First-principles data

scalar-relativistic Hartree-Fock run on two-atom system of uncharged S and Cl in free space, lowest electronic state found, relative to the separate atoms (remark: not checked against measurements) finished: interaction energy (1 Å apart) = 78.20 eV, interaction energy (1.1 Å apart) = 48.76 eV, interaction energy (1.2 Å apart) = 29.51 eV, interaction energy (1.3 Å apart) = 17.22 eV, interaction energy (1.4 Å apart) = 9.503 eV, interaction energy (1.5 Å apart) = 4.724 eV
ωB97M(2)//PBE0-D3(BJ) run on gas-phase reaction [MgBr2]2 → 2 MgBr2 (remark: not checked against measurements) finished: dissociation enthalpy at 298 K = 156.7 kJ/mol